| compound | system | functional | ⁶⁷Zn quadrupolar coupling constant CQ [MHz] | atomic spin population (Voronoi partitioning) [electrons] |
|---|---|---|---|---|
| zincite (zinc oxide) | Cr on the Zn site, charge +1, spin 3/2, about Cs symmetry, nucleus: Zn with 4 O at 1.96 to 2.04 Å, 3.28 Å from the atom with the most spin, mean of 3 alike | PBEsol on HSE06 geometries | 12.0 | 0.006 |